GaAs:O (F-43m, N_O = 3.4×10²⁰ cm⁻³, 1.56% of As sites), ordered neutral dopants, r2SCAN lattice parameters of the pristine host, site symmetry -43m / r2SCAN meta-GGA (remark: not checked against measurements) / avg. NN bond length at the O atom 2.166 Å / off-site displacement of the oxygen atom 0.00 Å / average first-shell distance around the replaced atom in the undoped lattice 2.454 Å